Calculated properties

Q: What does DFT-PBEsol give for tetragonal NiTi2 in #139 (cell parameters taken from Ti2Pd) (remark: without LO-TO splitting)?
A: The highest-frequency Γ mode without LO–TO splitting is 283 cm^-1.

Task: estimate the DFT-HSE06 result for monoclinic PbSn2Ta9 in #12 (-3.6% biaxial strain parallel to (100)) (remark: without LO-TO splitting).
Answer: highest-frequency Γ mode without LO–TO splitting 222 cm^-1

Task: estimate the DFT-PBEsol result for rhombohedral ordered Ge0.5Si3.5C in #160 (external pressure of 6 GPa) (remark: without LO-TO splitting).
Answer: highest-frequency Γ mode without LO–TO splitting 772 cm^-1

Task: estimate the PET-MAD-S 1.6+D3(BJ) (machine-learned potential) result for trigonal AlGaInAs3 in #156 (remark: without LO-TO splitting).
Answer: highest-frequency Γ mode without LO–TO splitting 369 cm^-1